{"formula": "CdRuPBi", "sg": "R3m", "xc": "SevenNet-0 (machine-learned potential)", "remark": "doubtful: it relaxed to a cell whose proportions differ from the given one's by over 8%", "formation energy from the elements [eV per atom]": -0.05}
{"formula": "ordered WSe1.5Te0.5", "sg": "P-3m1", "case": "6% unlike-species pairs, P-3m1 ordering", "xc": "PBE+D3(BJ)", "formation energy from the elements [eV per atom]": -0.41}
{"formula": "Tl2CO", "sg": "P3m1", "xc": "GGA-PBE", "formation energy from the elements [eV per atom]": 0.62}
{"formula": "Ni6BGa2", "sg": "P-62m", "xc": "MACE-MPA-0 (machine-learned potential)", "formation energy from the elements [eV per atom]": -0.32}